Task: estimate the transition-state theory on PBEsol result for a single Nb adatom at a triangular-microfacet step edge (B step) on the (111) face of Pd (remark: the same calculation in r2SCAN+rVV10 missed its lab check on barriers; the adatom is metastable, as it's lower once it enters or rearranges the surface; the program warned about an electronic state; the prefactor is assumed, and may be tenfold off).
Answer: per-path rate constant for interlayer exchange down the step at 25 °C 8.6e+10 s⁻¹ and per-path rate constant for interlayer exchange down the step at 100 °C 1.9e+11 s⁻¹

Q: What does PBE0-D3(BJ) on r2SCAN+rVV10 geometries give for the reaction Si-H + HCl → Si-Cl + H2 of one molecule with one Si-H bond in a-SiCN:H with 21 at.% H (modeled as Si46N32C26H28) (one 1.5 Å bond taken as typical, bond lengths at the attacked Si: 1.50 Å to H and 1.78, 1.82, 1.97 Å to C, outgoing H attached to 1 Si) (remark: not checked against measurements; the glass is a bond-switching model; this glass's gap and easiest reactions may be those of defects)?
A: The pre-reactive complex energy relative to the separated reactants (free molecule and empty glass) is -0.57 eV.

Q: What does HSE06 give for the Au_Si–In_Si center in Si (charge +1, spin 1/2, about Cs symmetry, nucleus: Si with 4 Si at 2.35 to 2.36 Å, 3.76 Å from the atom with the most spin)?
A: The Voronoi atomic spin population ρ is 0.022 electrons, the integrated s spin density inside the atomic PAW sphere is 0.001 electrons, the l = 1 component of the spin population in the atom's PAW sphere is 0.010 electrons and the d-projected spin magnetization within the atom's PAW sphere is 0.001 electrons.

Task: estimate the optB86b-vdW on r2SCAN geometries result for interstitial Ag in Mo3Si (Pm-3n) (remark: not checked against measurements; it pushes an atom of Si off its site).
Answer: dissolution energy of Ag, referenced to bulk Ag 7.69 eV

Task: estimate the PBEsol on r2SCAN+rVV10 geometries result for a substrate-free HfO2 film with a thickness of 4 cation layers, cut parallel to the (101) plane of the polar Pca21 crystal (polarization along c, per 36 Å² cell: 3 H2O on each side, 1 H⁺ removed from the positive side and added to the negative side) (remark: not checked against measurements; the bare film is only metastable).
Answer: ΔE_ads per cell for H2O on the clean film (negative for exothermic adsorption) -9.016 eV

Task: estimate the PBEsol ΔSCF on r2SCAN+rVV10 geometries result for an N atom (in a molecule with no bond to the surface; bonded to 2 N; accepting an H bond from O) of intact adsorbed benzotriazole on α-cristobalite SiO2(101) with 2.4 OSiMe3 and 2.4 OH per nm² (coverage 0.61 per nm²) (remark: not checked against measurements; one of several forms of this termination).
Answer: core-level N 1s binding-energy shift (relative to N bonded to 2 N in gaseous benzotriazole) -0.61 eV

Task: estimate the PBEsol on rescaled r2SCAN geometries (VASP) result for W_Sc at the (111) APB in Al3Sc (Pm-3m) (with a 1/2[1-10] translation across the fault, measured from the value at its bulk site) (remark: not checked against measurements; the reference site may not be converged).
Answer: E_site at d = 1.2 Å from the fault center (neighbors: 11 Al, 1 Sc) -0.829 eV and segregation energy at a site with 12 aluminum neighbours, 3.5 Å from the fault centre -0.181 eV

Q: What does LDA on PBEsol geometries give for random substitution of tantalum by indium in Ta (Im-3m) (N_defects/N_sites = 12.0/100)?
A: The density of states at the Fermi level is 0.97 states/(eV atom).

Task: estimate the PBEsol on HSE06 geometries result for the N_O–N_O center in HfZrO4 (Pc) (polar orthorhombic phase, Hf and Zr in alternate (001) planes, charge +1, spin 1/2, on the O site with 1 Hf and 2 Zr at a mean 2.11 Å and the O site with 1 Hf and 2 Zr at a mean 2.11 Å, about C1 symmetry, nucleus: Zr with 6 O at 2.11 to 2.34 Å and 1 N at 2.19 Å, 3.03 Å from the atom with the most spin) (remark: the isotropic part is numerically unsure by about 3 MHz; the isotropic part lacks core polarization).
Answer: ⁹¹Zr Fermi contact term A_iso -58.1 MHz

Task: estimate the r2SCAN+rVV10 result for the reaction Si-O + HF → Si-F + H-O of one molecule with one Si-O bond in amorphous La2Si2O7 (at one 1.64 Å bond picked for a low product, with the attacked Si bonded to 4 O, and the leaving O to 1 Si and 2 La at angles of 96° and 108° to the bond, at the transition state) (remark: a learned potential made the glass; other bonds change too; the highest of 2 saddles; a higher saddle may lie on the way).
Answer: distance of the departing oxygen atom from the attacked silicon atom 1.78 Å, Si–F distance (attacked atom to the molecule's F) 2.01 Å, d(F_molecule–H_transferred) 2.08 Å and d(O_leaving–H_transferred) 0.99 Å

Q: What does r2SCAN+rVV10 give for ZnBr2 (CdI2 type) on ZrSe2 as a parallel bilayer in the eclipsed AbC AbC stacking (stacking notation starts at the bottom, capitals mark anions, common in-plane lattice imposed on the layers) (remark: not checked against measurements; rough, as the fitted sliding curve is poor)?
A: The interlayer shear mode frequency in the rigid-layer approximation is 15.2 cm⁻¹.

Q: What does RPBE//rev-vdW-DF2 give for the reaction Ni(tmeda)Cl* + AlH(CH3)2Cl* → NiH(tmeda)Cl* + Al(CH3)2Cl* on Al-terminated NiAl(100) (tmeda: tetramethylethylenediamine) (remark: a bond is so stretched that an adsorbate may be little more than its pieces; the barrier may be far too high, as the path may not begin at the reactant's lowest pose; no saddle, as the path falls straight to the products)?
A: The top of the proposed energy profile, referenced to the individually adsorbed reactants is 0.83 eV.

Q: What does r2SCAN+rVV10 give for a shorted capacitor of tetragonal (P4mm) PbTiO3 (001) between Au(001) electrodes (17 cation planes thick, ending in PbO, fcc Au strained to fit the film, abrupt single-domain model, planes counted from the interface that the polarization points away from) (remark: not checked against measurements; the electrode is strained by up to 5.7%)?
A: The layer-resolved density of states at EF for cation layer 13 is 0.00064 per eV per cation, the layer-resolved density of states at EF for cation layer 14 is 0.00083 per eV per cation, the layer-resolved density of states at EF for cation layer 15 is 0.0074 per eV per cation, the layer-resolved density of states at EF for cation layer 16 is 0.017 per eV per cation and the layer-resolved density of states at EF for cation layer 17 is 0.15 per eV per cation.

Task: estimate the HSE06 on r2SCAN geometries result for an O atom (bonded to 2 In, 1 Ga and 1 Zn at 1.84 to 2.33 Å) in amorphous In-Ga-Zn oxide (In:Ga:Zn = 5:1:6) (defect-free, quenched sample 5) (remark: such values missed their lab check; a learned potential made the glass).
Answer: oxygen-17 quadrupolar coupling C_Q 3.99 MHz

Q: What does DD-PBE0 on HSE06 geometries give for Tc on Ge's site in rutile GeO2 (P42/mnm) (charge +1, spin 1, about C2h symmetry, nucleus: Tc with 6 O at 1.91 to 1.94 Å, part of the defect and with the most spin) (remark: not checked against measurements; the ground state is unsure)?
A: The quadrupole coupling constant CQ of ⁹⁹Tc is 57.1 MHz.

Task: estimate the B3LYP-D4/C-PCM result for the intermediate in the aqueous cleavage of the Si-O bond of Si(OH)-O at a corner of the cube Si8O12, whose other corners bear H (a cluster model of SiO2) by HF2⁻ (3 further explicit waters, etchant at 1 mol/L, associative path; at this point: adduct).
Answer: length of the Si–O bond to the leaving group 1.679 Å, new-bond length d(Si–F) 1.748 Å and angle θ between the newly formed bond and the bond to the leaving group (LG) 89 °